[ZrF(OH)4(H2O)]⁻ in aqueous solution, singlet with a distorted octahedral ligand arrangement
functional: ωB97M-V/SMD//B3LYP-D4 with no outer waters
highest occupied orbital eigenvalue ε_H: -10.284 eV
E_LUMO (possibly a diffuse state): 0.682 eV
implicit-solvent free energy of solvation: -370.8 kJ mol⁻¹
magnitude of the dipole moment with the center of mass as origin: 10.61 D

aqueous [Ni(SO3)(H2O)5] complex, octahedral, triplet, ligand bound by 1 O; ligand, in any protonation state: sulfite
functional: ωB97M-V/SMD//B3LYP-D4 with no outer waters
highest occupied orbital eigenvalue ε_H: -8.483 eV
E_LUMO (possibly a diffuse state): 0.610 eV
implicit-solvent free energy of solvation: -258.8 kJ mol⁻¹
electric dipole moment: 20.17 D

[CrF2(OH)3(H2O)]²⁻(aq), geometry: octahedral, multiplicity: 4
functional: ωB97M-V/SMD//B3LYP-D4 with no outer waters
highest occupied orbital eigenvalue ε_H: -8.640 eV
E_LUMO (possibly a diffuse state): 0.855 eV
implicit-solvent free energy of solvation: -989.9 kJ mol⁻¹
magnitude of the dipole moment with the center of mass as origin: 8.45 D

aqueous [MoOCl2(H2O)3] complex, singlet with a distorted octahedral ligand arrangement
functional: ωB97M-V/SMD//B3LYP-D4 with no outer waters
highest occupied orbital eigenvalue ε_H: -7.676 eV
E_LUMO (possibly a diffuse state): 0.523 eV
implicit-solvent free energy of solvation: -136.9 kJ mol⁻¹
electric dipole moment: 9.25 D

aqueous [FeF2(H2O)4] complex, octahedral, S = 2
functional: ωB97M-V/SMD//B3LYP-D4 with no outer waters
highest occupied orbital eigenvalue ε_H: -7.978 eV
E_LUMO (possibly a diffuse state): 0.596 eV
implicit-solvent free energy of solvation: -181.0 kJ mol⁻¹
electric dipole moment: 4.96 D

aqueous [MoO2(C2H3O2)(C2H4O2)(OH)(H2O)], distorted octahedral, singlet, ligand bound by 2 carboxyl O, protonated at carboxyl O; ligand, in any protonation state: acetate
functional: ωB97M-V/SMD//B3LYP-D4 with no outer waters
highest occupied orbital eigenvalue ε_H: -10.495 eV
E_LUMO (possibly a diffuse state): -0.281 eV
implicit-solvent free energy of solvation: -134.2 kJ mol⁻¹
electric dipole moment: 15.22 D

[Co(NCS)(H2O)5]⁺ cation in water, octahedral, quartet, ligand bound by 1 N; ligand, in any protonation state: thiocyanate
functional: ωB97M-V/SMD//B3LYP-D4 with no outer waters
highest occupied orbital eigenvalue ε_H: -8.580 eV
E_LUMO (possibly a diffuse state): 0.399 eV
implicit-solvent free energy of solvation: -391.0 kJ mol⁻¹
magnitude of the dipole moment with the center of mass as origin: 19.35 D

[WO2(HPO4)(H2PO4)(OH)(H2O)]²⁻(aq), distorted octahedral, singlet, ligand bound by 2 phosphoryl O, protonated at phosphoryl O ×3; ligand, in any protonation state: phosphate
functional: ωB97M-V/SMD//B3LYP-D4 with no outer waters
highest occupied orbital eigenvalue ε_H: -10.003 eV
E_LUMO (possibly a diffuse state): 0.773 eV
implicit-solvent free energy of solvation: -781.2 kJ mol⁻¹
magnitude of the dipole moment with the center of mass as origin: 16.33 D

[CrF3(OH)(H2O)2]⁻ in aqueous solution, geometry: octahedral, multiplicity: 4
functional: ωB97M-V/SMD//B3LYP-D4 with no outer waters
highest occupied orbital eigenvalue ε_H: -9.323 eV
E_LUMO (possibly a diffuse state): 0.692 eV
implicit-solvent free energy of solvation: -420.5 kJ mol⁻¹
magnitude of the dipole moment with the center of mass as origin: 14.38 D

[VO2(C3H2O4)(H2O)]⁻ in aqueous solution, distorted trigonal bipyramidal, singlet, ligand bound by 2 carboxyl O; ligand, in any protonation state: malonate
functional: ωB97M-V/SMD//B3LYP-D4 with no outer waters
highest occupied orbital eigenvalue ε_H: -10.147 eV
E_LUMO (possibly a diffuse state): -0.055 eV
implicit-solvent free energy of solvation: -291.4 kJ mol⁻¹
magnitude of the dipole moment with the center of mass as origin: 8.82 D

aqueous [In(OH)3(H2O)3] complex, six-coordinate octahedral, total spin 0
functional: ωB97M-V/SMD//B3LYP-D4 with no outer waters
highest occupied orbital eigenvalue ε_H: -10.090 eV
E_LUMO (possibly a diffuse state): 0.232 eV
implicit-solvent free energy of solvation: -188.7 kJ mol⁻¹
electric dipole moment: 8.63 D

[Ni(C4H3O6)(H2O)3]⁻ in aqueous solution, octahedral, triplet, ligand bound by 1 alcohol O and 2 carboxyl O, protonated at alcohol O; ligand, in any protonation state: L-tartrate
functional: ωB97M-V/SMD//B3LYP-D4 with no outer waters
highest occupied orbital eigenvalue ε_H: -8.564 eV
E_LUMO (possibly a diffuse state): 0.684 eV
implicit-solvent free energy of solvation: -454.3 kJ mol⁻¹
magnitude of the dipole moment with the center of mass as origin: 22.11 D

aqueous [V(OH)3(H2O)3] complex, octahedral, S = 1
functional: ωB97M-V/SMD//B3LYP-D4 with no outer waters
highest occupied orbital eigenvalue ε_H: -8.652 eV
E_LUMO (possibly a diffuse state): 0.578 eV
implicit-solvent free energy of solvation: -208.8 kJ mol⁻¹
electric dipole moment: 10.27 D

[VO2(C3H4O4)(H2O)3]⁺ cation in water, distorted octahedral, singlet, ligand bound by 1 carboxyl O, protonated at carboxyl O ×2; ligand, in any protonation state: malonate
functional: ωB97M-V/SMD//B3LYP-D4 with no outer waters
highest occupied orbital eigenvalue ε_H: -10.797 eV
E_LUMO (possibly a diffuse state): -0.348 eV
implicit-solvent free energy of solvation: -371.9 kJ mol⁻¹
magnitude of the dipole moment with the center of mass as origin: 14.90 D

[TiOCl4]²⁻(aq), square pyramidal, singlet
functional: ωB97M-V/SMD//B3LYP-D4 with no outer waters
highest occupied orbital eigenvalue ε_H: -9.087 eV
E_LUMO (possibly a diffuse state): 0.454 eV
implicit-solvent free energy of solvation: -716.5 kJ mol⁻¹
magnitude of the dipole moment with the center of mass as origin: 1.94 D

aqueous [TiO(SO4)(H2O)4], distorted octahedral, singlet, ligand bound by 1 sulfuryl O; ligand, in any protonation state: sulfate
functional: ωB97M-V/SMD//B3LYP-D4 with no outer waters
highest occupied orbital eigenvalue ε_H: -10.232 eV
E_LUMO (possibly a diffuse state): 0.236 eV
implicit-solvent free energy of solvation: -314.7 kJ mol⁻¹
electric dipole moment: 25.39 D

[Au(C2H5NO2)(OH)(H2O)2]²⁺(aq), square planar, singlet, ligand bound by 1 amine N, protonated at carboxyl O; ligand, in any protonation state: glycinate
functional: ωB97M-V/SMD//B3LYP-D4 with no outer waters
highest occupied orbital eigenvalue ε_H: -11.359 eV
E_LUMO (possibly a diffuse state): -1.749 eV
implicit-solvent free energy of solvation: -978.9 kJ mol⁻¹
magnitude of the dipole moment with the center of mass as origin: 10.82 D

[NiCl3(OH)(H2O)]²⁻(aq), distorted trigonal bipyramidal, triplet
functional: ωB97M-V/SMD//B3LYP-D4 with no outer waters
remark: a species may have a lower form
highest occupied orbital eigenvalue ε_H: -8.814 eV
E_LUMO (possibly a diffuse state): 0.809 eV
implicit-solvent free energy of solvation: -771.4 kJ mol⁻¹
magnitude of the dipole moment with the center of mass as origin: 4.84 D

aqueous [SbCl3(H2O)] complex, seesaw, S = 0
functional: ωB97M-V/SMD//B3LYP-D4 with no outer waters
highest occupied orbital eigenvalue ε_H: -10.047 eV
E_LUMO (possibly a diffuse state): 0.063 eV
implicit-solvent free energy of solvation: -76.1 kJ mol⁻¹
electric dipole moment: 9.17 D

[NbO(C2H3O2)(OH)3(H2O)]⁻ in aqueous solution, distorted octahedral, singlet, ligand bound by 1 carboxyl O; ligand, in any protonation state: acetate
functional: ωB97M-V/SMD//B3LYP-D4 with no outer waters
highest occupied orbital eigenvalue ε_H: -10.284 eV
E_LUMO (possibly a diffuse state): 0.809 eV
implicit-solvent free energy of solvation: -312.9 kJ mol⁻¹
magnitude of the dipole moment with the center of mass as origin: 9.89 D

[InF2(H2O)4]⁺ cation in water, six-coordinate octahedral, total spin 0
functional: ωB97M-V/SMD//B3LYP-D4 with no outer waters
remark: a structure keeps a stray imaginary mode
highest occupied orbital eigenvalue ε_H: -12.253 eV
E_LUMO (possibly a diffuse state): 0.030 eV
implicit-solvent free energy of solvation: -375.4 kJ mol⁻¹
magnitude of the dipole moment with the center of mass as origin: 5.06 D

[Fe(NH2OH)3(H2O)3]3+ (solvent: water), octahedral, sextet, ligand bound by 3 O on N, protonated at amine N ×3; ligand, in any protonation state: hydroxylamine
functional: ωB97M-V/SMD//B3LYP-D4 with no outer waters
highest occupied orbital eigenvalue ε_H: -11.103 eV
E_LUMO (possibly a diffuse state): -1.527 eV
implicit-solvent free energy of solvation: -1756.2 kJ mol⁻¹
magnitude of the dipole moment with the center of mass as origin: 9.88 D

aqueous [AuCl2(OH)(H2O)] complex, square-planar geometry, singlet state
functional: ωB97M-V/SMD//B3LYP-D4 with no outer waters
highest occupied orbital eigenvalue ε_H: -10.584 eV
E_LUMO (possibly a diffuse state): -1.861 eV
implicit-solvent free energy of solvation: -84.1 kJ mol⁻¹
electric dipole moment: 7.71 D

aqueous [Zn(CH3S)(H2O)4]⁺, distorted trigonal bipyramidal, singlet, ligand bound by 1 thiol S; ligand, in any protonation state: methanethiolate
functional: ωB97M-V/SMD//B3LYP-D4 with no outer waters
highest occupied orbital eigenvalue ε_H: -8.269 eV
E_LUMO (possibly a diffuse state): 0.484 eV
implicit-solvent free energy of solvation: -348.0 kJ mol⁻¹
magnitude of the dipole moment with the center of mass as origin: 10.94 D